Au3Sn2Bi (P21/m), (010) surface, 6.3 Å film by DFT-PBEsol -> avg. NN distance r<sub>NN</sub> 2.765 angstrom, slab thickness between the outermost nuclei 4.673 angstrom, min. internuclear distance 2.708 angstrom
RhNbO<sub>4</sub> (I4<sub>1</sub>md, No. 109), (110) face, t<sub>film</sub> = 11.9 Å by DFT-r2SCAN -> avg. NN distance r<sub>NN</sub> 1.925 angstrom, slab thickness between the outermost nuclei 11.50 angstrom, min. internuclear distance 1.832 angstrom